Task: estimate the r2SCAN result for BaCu2As4 (I4/mmm) (no spin).
Answer: crystallographic density Dx 5.92 g/cm^3, cohesion energy 3.44 eV atom⁻¹ and DOS at EF 0.26 per eV per atom

Q: What does r²SCAN+rVV10 give for rhombohedral AlO₃Y (R3̄c, no. 167)?
A: The crystallographic density Dx is 5.43 g/cm^3, the ΔE vs. competing phases is 25 meV/atom and the cohesion energy is 7.01 eV atom⁻¹.
When AlO3Y (perovskite, Pnma) is measured, the density is 5.35 g/cm³ (from unit-cell volume).